DFT results

When a surface O atom (bonded to 3 Hf, and to Hf of the adsorbate; 1.1 Å below the adsorbate-free surface's top heavy atom) beside intact adsorbed Hf(NMe2)4 on OH-terminated m-HfO₂(1̄11) (terminal OH: 2.3 nm⁻², bridging OH: 2.3 nm⁻²) (surface concentration Γ = 0.76 nm⁻²) is calculated with HSE06 ΔSCF on r²SCAN+rVV10 geometries (remark: its lab check passed, but had no case like this; at best metastable, as a reacted form is lower), the core-level O 1s binding energy (from the vacuum level of the adsorbate-free surface, calibrated to one measured line) is 535.19 eV and the core-level O 1s binding-energy shift (relative to the substrate's own line) is -0.01 eV. When the elementary step BH₂N(C(CH₃)(NCH₃))(CH₃)* → BH₂* + Me-amd* on the (111) surface of copper (Me-amd: N,N'-dimethylacetamidinate) is calculated with RPBE//rev-vdW-DF2 (remark: the reactant is unbound in this method, so this means little), the activation barrier from the adsorbed reactant is 1.11 eV. We ran LDA on HfO₂ with vanadium on 12.5% of its cation sites and charge-compensating vacancies on 3.12% of its cation sites, in the polar orthorhombic Pca2_1 phase (σ = 0, Hf₂₇V₄O₆₄ SQS (one configuration), monodomain, direction 1 = longest axis, direction 3 = +P defined from the fluorite structure) (remark: not checked against measurements) and found that its piezoelectric constant e33 is -1.70 C/m², its piezoelectric constant e31 is -2.15 C/m², its piezoelectric constant e32 is -1.66 C/m², its piezoelectric constant e15 is -0.37 C/m² and its piezoelectric constant e24 is 0.76 C/m². When a Ge dangling bond back-bonded to three Si atoms near the SiO₂/relaxed Si₀.₇₅Ge₀.₂₅(001) interface (0.5 Å into the Si0.75Ge0.25 from interface 2, total charge 0, reaction: Ge• + H2 → Ge-H + H) is calculated with r2SCAN (remark: one path at one site in one model; the end was held apart, and is no minimum; the same calculation in HSE06 missed its lab check), the energy of the final state relative to the neutral dangling bond alone and H2 in the gas is 1.42 eV. We ran transition-state theory on optB88-vdW//r²SCAN+rVV10 on tetrakis(dimethylamido)hafnium adsorbed on a full inhibitor layer of methanethiol (bound by MeSH → CH3S* + ½ H2; 6.3 per nm²) on bare Ru(0001) (1.57 nm² cell) (remark: not checked against measurements; with estimated vibrations) and found that its log10 of the rate constant of molecular desorption in s⁻¹ (150 °C) is 10.2, its log10 of the rate constant of molecular desorption in s⁻¹ (250 °C) is 11.9 and its log10 of the rate constant of molecular desorption in s⁻¹ (350 °C) is 13.1. When the O-loss channel forming AlI⁻ in DEA to gaseous AlOI is calculated with CCSD(T)//ωB97X-D3(BJ) (remark: not checked against measurements), the thermochemical threshold energy at 0 K is 3.97 eV. When the aqueous cleavage of the Ge-O bond of GeH(GeH3)2-OH (a cluster model of germanium) by HF with H3O⁺ (3 additional explicit water molecules, 1 M preassociated etchant, associative pathway) is calculated with LC-ωPBE-D3(BJ)/SMD//B3LYP-D4 (remark: this method missed its lab check; the change with temperature is unreliable; rough, as its top isn't a saddle), the log10 of the Eyring rate per bond in s⁻¹ (80 °C, 1 mol/L of preassociated etchant) is 9.5. We ran B2GP-PLYP-D3(BJ)//ωB97X-D3(BJ) on the gas-phase dissociation Et2S2 → CH3CH2SSCH2CH2 + H (parent molecule: diethyl disulfide) (remark: not checked against measurements) and found that its bond dissociation energy at 0 K is 4.17 eV. When a substitutional manganese dopant in diamond (C) (ground-state configuration in each charge state) is calculated with HSE06, the change in formation energy at a hydrostatic volume change of -1.5% (charge -1, Fermi level at the valence band top) is 400 meV, the change in formation energy at a hydrostatic volume change of +1.5% (charge -1, Fermi level at the valence band top) is -392 meV, the change in formation energy at -2% biaxial strain in the (001) plane in the most favourable orientation (charge -1, Fermi level at the valence band top) is 787 meV, the change in formation energy at +2% biaxial strain in the (001) plane in the most favourable orientation (charge -1, Fermi level at the valence band top) is -1175 meV, the change in formation energy at -1% strain under uniaxial stress along [110] in the most favourable orientation (charge -1, Fermi level at the valence band top) is 176 meV and the change in formation energy at +1% strain under uniaxial stress along [110] in the most favourable orientation (charge -1, Fermi level at the valence band top) is -293 meV. We ran r²SCAN on r²SCAN+rVV10 geometries on a surface Al atom (bonded to 6 Ni and 2 Al, and to N of the adsorbate; 0.4 Å above the adsorbate-free surface's top heavy atom; one of 2 alike) beside intact adsorbed Ti(NMe2)4 on bare NiAl(110) (coverage 1.08 per nm²) and found that its Bader charge of Al (ground state) is 1.81 e and its Bader charge of Al (with the core hole, counting its charge) is 0.44 e. When the first transition state in the aqueous cleavage of the Sn-O bond of Sn(OH)3-OSn(OH)3 (a cluster model of SnO2) by F⁻ (2 further explicit waters, etchant at 1 mol/L, a path on which the metal first binds the new group; at this point: Sn-F forms and H transfer) is calculated with ωB97M-V/SMD//B3LYP-D4, the Sn-O Wiberg bond order (bond to the leaving group) is 0.39, the intrinsic atomic orbital charge on the central Sn is 1.96 e, the intrinsic atomic orbital charge on the leaving O is -0.86 e and the Sn-F Wiberg bond order (forming bond) is 0.04. When MoCl5 adsorbed on a full inhibitor layer of butanethiol (bound by BuSH + OH* → C4H9S* + H2O; 5.7 per nm²) on wurtzite CoO(0001) with 5.7 bridging OH per nm² (a model of native cobalt oxide) (slab cell with a surface area of 1.40 nm²) is calculated with transition-state theory on rev-vdW-DF2//r²SCAN+rVV10 (remark: not checked against measurements; this method nearly closes the oxide's gap; with estimated vibrations), the Arrhenius activation energy of molecular desorption (400 °C) is 0.57 eV, the log10 of the rate constant of molecular desorption in s⁻¹ (250 °C) is 11.0, the log10 of the rate constant of molecular desorption in s⁻¹ (400 °C) is 12.3 and the log10 of the rate constant of molecular desorption in s⁻¹ (550 °C) is 13.0. We ran PBEsol on perovskite PbTiO3 ((001) film at -1% biaxial strain, space group Cm, pseudocubic axes a ≤ b) (remark: not checked against measurements; functionals give different space groups) and found that its mean polar displacement of Ti along a is 0.127 Å, its mean polar displacement of Ti along b is 0.127 Å and its mean polar displacement of Ti along c is 0.168 Å. When the initial uptake of MoCl5 after the inhibitor pyrrole (100 Pa; a layer with a one-molecule gap in each cell wherever it stays) on pair of bare Mo(110) and, as its reference, amorphous SiO₂ with 4.1 OH/nm² (precursor pressure of 10 Pa) is calculated with transition-state theory on rev-vdW-DF2//r²SCAN+rVV10 (no better than guessing on published processes) (remark: this method missed its lab check on sticking probabilities; first steps on ideal surfaces, not a film's selectivity; one patch of a glass that a learned potential made; the limits are for a further step that takes 1 s or no time; the slab has a lower form; this approach missed its lab check on selectivity; uptake on Mo(110) is rough; uptake on SiO2 is rough), the lower limit of log10 of the uptake rate on Mo(110) over that on SiO2 (550 °C) is 1.6 and the upper limit of log10 of the uptake rate on Mo(110) over that on SiO2 (550 °C) is 2.8. We ran rev-vdW-DF2//r²SCAN+rVV10 on Hf(NMe2)4 adsorbed on 4H-SiC(0001), with one H on each top Si atom (coverage 1.02 per nm², intact) (remark: not checked against measurements) and found that its adsorption energy (negative if bound) is -0.56 eV. We ran r2SCAN on interstitial N in Dy2O3 (Ia-3) and found that its distance from the N atom to its nearest neighbour, O (charge +3) is 1.30 Å and its distance from the N atom to its nearest neighbour, O (charge +2) is 1.36 Å. When polar orthorhombic (Pca21) ZrO₂ with Y on 3.12% of the cation sites and Ta on 3.12% of the cation sites (unstressed, a single quasi-random Zr₃₀YTaO₆₄ supercell, uniform P reversal in which polar and spacer layers trade places) is calculated with r²SCAN+rVV10, the mean travel of the anions relative to the cations is 0.573 Å and the effective charge of an anion over its travel is -1.97 e. We ran PBEsol on perovskite-phase SrTiO₃ with Zn occupying 1 of the Sr sites in 8 formula units (stress-free, space group Amm2) (remark: not checked against measurements) and found that its calculated band gap is 2.22 eV. We ran r2SCAN on a Ga atom (with a share of the trapped electrons; neighbours O at 1.86, 1.92 and 1.99 Å; nearest metal In at 2.73 Å; 1.74 Å from the defect) at an O vacancy holding one H (charge -1; as H on metal; the missing O was bonded to 2 In and 1 Ga; nearest metals Ga at 1.7 Å, In at 1.8 Å, In at 2.2 Å, Ga at 3.3 Å and Zn at 3.5 Å) in InGaZnO₄ (amorphous, quench rate = 3 K/ps) (remark: such values missed their lab check; a learned potential made the glass; it may ionize in a larger cell; metals trap two of the electrons, and in HSE06 such forms are almost never as stable as charge +1; the sign means little, as η is near 1) and found that its quadrupole coupling C_Q of ⁷¹Ga is 21.6 MHz and its field-gradient asymmetry η is 0.93. We ran r²SCAN+rVV10 on a freestanding (100)-oriented tetragonal ZrO₂ (P42/nmc) thin film with a thickness of 8 cation layers (indices based on a 3.6 × 3.6 × 5.2 Å unit cell, -1.5% in-plane biaxial strain, no adsorbates) (remark: not checked against measurements; the film left that phase as it relaxed, and what it became depends on the search; the k-mesh can miss a band edge) and found that its ionisation energy (mean of both faces) is 5.85 eV, its electron affinity (mean of both faces) is 1.97 eV and its calculated band gap (counting any surface states) is 3.88 eV. We ran harmonic transition-state theory on r²SCAN+rVV10//rev-vdW-DF2 on the reaction of adsorbed MoOF₄ with adsorbed BH₂ to form adsorbed MoOF₃ and BH₂F on Mo(110) (remark: the same calculation in rev-vdW-DF2 missed its lab check on barriers) and found that its log10 of the forward rate constant in s⁻¹ (200 °C, per site at unit coverages) is 1.5, its log10 of the forward rate constant in s⁻¹ (300 °C, per site at unit coverages) is 3.5, its log10 of the forward rate constant in s⁻¹ (400 °C, per site at unit coverages) is 4.9 and its log10 of the backward rate constant in s⁻¹ (300 °C, per site at unit coverages) is 2.4. We ran ωB97M-V//ωB97X-D3(BJ) on the gas-phase dissociative ionization e⁻ + SiCl2I → SiCl2⁺ + I + 2 e⁻ (remark: not checked against measurements) and found that its thermochemical threshold energy at 0 K is 10.80 eV. We ran r²SCAN+rVV10 on a C atom (in C12H31AlN3; bonded to 3 H and C; 1.6 Å above the adsorbate-free surface's top heavy atom; one of 3 alike) of reacted Al(NEt2)3 (turned into C12H31AlN3 (with H from the slab, on O)) on α-cristobalite SiO2(101) with 4.9 single silanols per nm² (coverage 0.61 per nm²) (remark: other products may be lower) and found that its bond length C-H is 1.09 Å and its bond length C-C is 1.52 Å. We ran HSE06 on r²SCAN geometries on an O atom (bonded to 2 In, 1 Ga and 1 Zn; 2.58 Å from the defect) at interstitial H (charge -1; as H on metal; nearest metals In at 1.8 Å, In at 2.5 Å, In at 2.9 Å, Zn at 3.3 Å and Zn at 3.5 Å) in amorphous In-Ga-Zn oxide (In:Ga:Zn = 4:1:1) (remark: such values missed their lab check; a learned potential made the glass; usually not the lowest form at this charge; includes a lasting rearrangement of the glass) and found that its quadrupole coupling C_Q of ¹⁷O is -2.49 MHz. When an interstitial Rh impurity in hydrogenated silicon carbonitride dielectric (amorphous SiCN:H, [H] = 39 at.%) (ensemble mean over amorphous models, lowest-energy site in each) is calculated with HSE06 on r²SCAN geometries (remark: not checked against measurements; the glass is a bond-switching model), the transition level above valence band (+2/+1) is 0.04 eV, the transition level above valence band (+1/0) is 2.28 eV and the transition level above valence band (0/-1) is 2.46 eV. When an In atom (with a share of the trapped electrons; neighbours O at 2.15, 2.16, 2.16, 2.27 and 2.52 Å; nearest metal In at 3.09 Å; 1.73 Å from the defect) at an O vacancy (charge 0; the missing O was bonded to 3 In and 1 Zn; nearest metals In at 1.7 Å, In at 2.1 Å, Zn at 2.4 Å, In at 2.7 Å and Zn at 3.1 Å) in amorphous phase of In-Ga-Zn-O with 4:2:3 cation stoichiometry is calculated with r2SCAN (remark: such values missed their lab check, which had only other elements; a learned potential made the glass; it may ionize in a larger cell), the quadrupole coupling C_Q of ¹¹⁵In is 128 MHz and the field-gradient asymmetry η is 0.72. When PdSi (Pnma) (stoichiometric crystal) is calculated with PBEsol + transition-state theory with r²SCAN vibrations (remark: the same calculation in r2SCAN missed its lab check on diffusion in compounds; a lower path may exist), the Arrhenius activation energy at 300 °C of the net-transport (not tracer) diffusivity of Si (along c) is 2.21 eV, the log10 of the net-transport (not tracer) diffusivity of Si in cm²/s at 100 °C (along c) is -31.0, the log10 of the net-transport (not tracer) diffusivity of Si in cm²/s at 300 °C (along c) is -20.6 and the log10 of the net-transport (not tracer) diffusivity of Si in cm²/s at 400 °C (along c) is -17.7. When interstitial H near the interface of Si4O5N2 on Si(001) (1.9 Å into the amorphous Si4O5N2 from interface 2, bonded to 1 N at charge +1, bonded to 1 Si at charge -1) is calculated with r2SCAN (remark: one site in one model; its depth differs with its charge; the same calculation in HSE06 missed its lab check), the effective correlation energy U (charge 0) is -0.53 eV. When rutile-structured TiO₂ with 2 calcium substituted for titanium and 2 missing oxygen atoms per 8 formula units (lowest arrangement found, stress-free, space group Ima2, the ideal rutile cell's axes a ≤ b) is calculated with r²SCAN+rVV10 (remark: this method missed its lab check; the rutile cell is probably only metastable; the rutile cell is partly reconstructed; undoped rutile TiO2 comes out much too soft), the soft-mode frequency along a is 264 cm-1, the soft-mode frequency along b is 264 cm-1, the soft-mode frequency along c is 130 cm-1, the soft-mode share of the ionic permittivity along a is 0.11, the soft-mode share of the ionic permittivity along b is 0.11 and the soft-mode share of the ionic permittivity along c is 0.36. We ran r²SCAN+rVV10 with HSE06 band edges on As on S's site in Ge4Se3S (P-1) (an ordered alloy) (remark: this method missed its lab check) and found that its highest stable charge is 0.00 e and its lowest stable charge is -1 e. We ran harmonic transition-state theory on r²SCAN+rVV10//rev-vdW-DF2 on dissociation of adsorbed BBB into B2* and B* on Si-terminated t-WSi₂(112) (tetragonal) (remark: the same calculation in rev-vdW-DF2 missed its lab check on barriers; the surface itself rearranges; a lower path, on which other bonds change too, may exist; only an estimate, as no saddle converged) and found that its log10 of the forward rate constant in s⁻¹ (200 °C) is 0.3, its log10 of the forward rate constant in s⁻¹ (300 °C) is 2.5 and its log10 of the forward rate constant in s⁻¹ (400 °C) is 4.0. When the aqueous cleavage of the Si-N bond of Si(NH2)3-NHSi(NH2)3 (a cluster model of silicon nitride) by OH⁻ (3 further explicit waters, etchant at 1 mol/L, associative path) is calculated with LC-ωPBE-D3(BJ)/SMD//B3LYP-D4 (remark: this method missed its lab check), the Gibbs energy of the reactant complex relative to the separated reactants (25 °C) is 26.8 kJ/mol, the Gibbs energy of the first transition state relative to the separated reactants (Si-O forms, 25 °C) is 77.6 kJ/mol, the Gibbs energy of the first intermediate relative to the separated reactants (adduct, 25 °C) is 49.9 kJ/mol, the Gibbs energy of the second intermediate relative to the separated reactants (adduct, 25 °C) is 24.6 kJ/mol, the Gibbs energy of the third transition state relative to the separated reactants (H transfer, 25 °C) is 57.6 kJ/mol and the Gibbs energy of the third intermediate relative to the separated reactants (adduct, 25 °C) is 58.3 kJ/mol.